First-principles data

Q: What does vdW-DF3-opt1 give for neutral Pd on the In site in Ba₂Pd₃In in R-3m (24-site supercell, all Δμ = 0 relative to the elemental phases)?
A: The E_form is -0.56 eV.

Q: What does DFT (LDA) give for a neutral missing Cd atom in K₄CdBi₂ in R-3m (28-site supercell, all Δμ = 0 relative to the elemental phases) (remark: doubtful: it includes the strain energy of another functional's geometry)?
A: The E_form is 1.13 eV.

Q: What does DFT-PBEsol give for a neutral La vacancy (next to 2 Pt, 1 S and 3 Se) in La6PtSe3S2 in P-1 (36-atom cell, from the pure elements)?
A: The E_form is 3.26 eV.

Q: What does DFT-r2SCAN give for a neutral H interstitial defect in wurtzite-stannite Cu₂MnGeS₄ (32-site supercell, all Δμ = 0 relative to the elemental phases)?
A: The E_form is 0.94 eV.

Q: What does r²SCAN+SOC give for neutral Au on the La site in CaLaAuCu in F-43m (32-site supercell, all Δμ = 0 relative to the elemental phases) (remark: doubtful: it includes the strain energy of another functional's geometry)?
A: The E_form is 1.68 eV.

Q: What does optB88-vdW give for a neutral Au-on-Si antisite in LaAuSi in P63mc (24-atom cell, from the pure elements) (remark: doubtful: it includes the strain energy of another functional's geometry)?
A: The E_form is 0.69 eV.

Task: estimate the DFT (LDA) result for a neutral missing N atom (4-fold site) in Li₃H₃N₂ in Pm (32-site supercell, all Δμ = 0 relative to the elemental phases) (remark: doubtful: it includes the strain energy of another functional's geometry).
Answer: E_form 3.40 eV

Task: estimate the LAK result for a neutral missing Pb atom in Zr₅Pb₃O in P6₃/mcm (36-site supercell, all Δμ = 0 relative to the elemental phases) (remark: doubtful: it includes the strain energy of another functional's geometry).
Answer: E_form 1.85 eV

Q: What does PET-OMAD-S+D3(BJ) (machine-learned potential) give for a neutral missing S atom (site 3 of 4) in TiSnS₂Se₂ in P3m1 (48-site supercell, all Δμ = 0 relative to the elemental phases)?
A: The E_form is 2.24 eV.

Q: What does AM05 give for a neutral As vacancy (next to 4 In) in In7AlP4As4 in Cmm2 (32-atom cell, from the pure elements) (remark: doubtful: it includes the strain energy of another functional's geometry)?
A: The E_form is 2.51 eV.

Q: What does PET-MAD-S 1.6 (machine-learned potential) give for a neutral Al vacancy (site 1 of 3) in InGa3Al4As8 in C2 (32-atom cell, from the pure elements)?
A: The E_form is 4.04 eV.

Task: estimate the DFT-r2SCAN result for a neutral missing Rb atom (next to 6 K, 2 Rb and 6 Sb) in Rb₃K₂AgSb₂ in R-3m (32-site supercell, all Δμ = 0 relative to the elemental phases).
Answer: E_form 1.08 eV